Calculated properties

compound; symmetry; theory; remark; result
AsOF; Cc; r2SCAN+D3(BJ); -; conduction-band effective mass 0.88 m₀
Rh2AgGe; Fm-3m; PBEsol+SOC; without LO-TO splitting; ω_max(Γ) 225 cm⁻¹